r²SCAN+rVV10 gives an N atom (in C2H6N; bonded to 2 C, and to Si of the surface) of reacted Zr(NMe2)4 (split into C6H18FN3Zr (with F from the slab, on O and Si) and C2H6N (on Si)) on α-cristobalite SiO2(101) with 4.9 F per nm² (coverage 0.61 per nm²) (remark: other products may be lower) a bond length N-C of 1.46 Å, a bond length N-Si (to the surface) of 1.71 Å and a height above the adsorbate-free surface's top heavy atom of -0.1 Å.
r²SCAN+rVV10 gives an N atom (in C7H11HfN; bonded to 2 C and Hf, and to Hf of the surface) of the adsorbed product of the step O-H* + O-Hf(C5H5)(NMe2)2* → (O)2Hf(C5H5)(NMe2)* + HNMe2 (earlier: HfCp(NMe2)3 binds at O-H and loses NMe2 as HNMe2) on am-HfO₂ with a surface OH concentration of 6.7 per nm² (coverage 0.84 per nm²) (remark: one small patch, and a learned potential made the glass; the product may have lower forms) a bond length N-C of 1.47 Å, a bond length N-Hf of 2.31 Å, a bond length N-Hf (to the surface) of 2.29 Å and a height above the adsorbate-free surface's top heavy atom of -0.8 Å.
RPBE at r²SCAN's lattice predicts that a complex of interstitial N and a substitutional S impurity at the C site (Nᵢ–S_C) in 4H-SiC in P6₃mc, hexagonal (4H polytype, charge +1, C1 symmetry) has a bond length N-C (at the defect) of 1.428 Å.